1. Sc₆SeS₅ (C2/m): r2SCAN free-carrier plasma frequency 4.15 eV, √⟨v_F²⟩ 5.05 ×10⁵ m/s, ρ_0 × λ 15.5 ×10⁻¹⁶ Ω m², smallest principal plasma frequency 3.36 eV, plasma frequency along the direction where it is highest 4.64 eV, ρ × λ (best axis) 12.8 ×10⁻¹⁶ Ω m²
2. GaAu₁₄Cu (Amm2): r2SCAN free-carrier plasma frequency 6.38 eV, √⟨v_F²⟩ 9.64 ×10⁵ m/s, ρ_0 × λ 12.4 ×10⁻¹⁶ Ω m², smallest principal plasma frequency 6.15 eV, plasma frequency along the direction where it is highest 6.78 eV, ρ × λ (best axis) 11.3 ×10⁻¹⁶ Ω m²
3. Pd6InTe2 (P-62m): r2SCAN free-carrier plasma frequency 3.40 eV, √⟨v_F²⟩ 4.65 ×10⁵ m/s, ρ_0 × λ 21.4 ×10⁻¹⁶ Ω m², smallest principal plasma frequency 3.11 eV, plasma frequency along the direction where it is highest 3.93 eV, ρ × λ (best axis) 15.8 ×10⁻¹⁶ Ω m²
4. RhCrZr₂ (P4/mmm): r2SCAN free-carrier plasma frequency 2.93 eV, √⟨v_F²⟩ 3.84 ×10⁵ m/s, ρ_0 × λ 22.8 ×10⁻¹⁶ Ω m², smallest principal plasma frequency 1.59 eV, plasma frequency along the direction where it is highest 3.41 eV, ρ × λ (best axis) 16.8 ×10⁻¹⁶ Ω m²